Q: What does DFT (r2SCAN) give for a CaAu(111) slab [Cmcm]?
A: The surface energy γ is 0.7 J m-2.